monoclinic HfO2(001) on amorphous SiO2, interstitial H (charge +1; 5.6 Å into the monoclinic HfO2 from the interface; nearest its centre are H at 0.0 Å, O at 1.0 Å and O at 2.1 Å) in a stack / PBEsol on HSE06 geometries (remark: atoms' shifts narrowly missed their lab check; one small model of the interface) / initial-state shift in the 1s binding energy of one oxygen atom caused by the defect centered 1.0 Å away: 1.62 eV / initial-state shift in the 1s binding energy of one oxygen atom caused by the defect centered 2.1 Å away: 0.27 eV / initial-state shift in the 1s binding energy of one oxygen atom caused by the defect centered 2.2 Å away: 0.25 eV / initial-state shift in the 1s binding energy of one oxygen atom caused by the defect centered 2.4 Å away: 0.22 eV / initial-state shift in the 4f binding energy of one hafnium atom caused by the defect centered 2.4 Å away: 0.26 eV / initial-state shift in the 4f binding energy of one hafnium atom caused by the defect centered 2.5 Å away: 0.35 eV
wurtzite BeO [P63mc], Fe on Be's site / DD-RSH-CAM (remark: this method missed its lab check on levels) / spectral width of the emission at room temperature (e⁻ capture, initial q = +1): 0.87 eV
bare Mo(110), band of the bend of CH bonded to two C and Mo (mixed with the C-C stretch of CH bonded to two C and Mo; bend of CH bonded to two C and two Mo; the higher in wavenumber of 2 such; one mode per cell) at the reacting site before the step C5H5* → C5H4* + H* (earlier: Cp is adsorbed alone), 1.1 nm² cell / DFT (PBEsol) (remark: such values missed their lab check in r2SCAN+rVV10) / harmonic vibrational wavenumber ν̃: 1306 cm⁻¹
(-111)-oriented monoclinic ZrO2 after surface hydroxylation (4.5 × 10¹⁴ OH/cm² in bridging sites), N atom (bonded to H, C and Si; accepting an H bond from O) of intact adsorbed SiH2(NHtBu)2, coverage 0.75 × 10¹⁴ cm⁻² / r2SCAN on r2SCAN+rVV10 geometries (remark: a bond of the surface opens) / ground-state partial charge on N from Bader analysis: -1.55 e / Bader atomic charge q(N) in the core-hole final state, hole charge counted: -1.35 e / increase in the adsorbate's Bader electron population with the core hole (an overestimate of the charge transfer): 0.20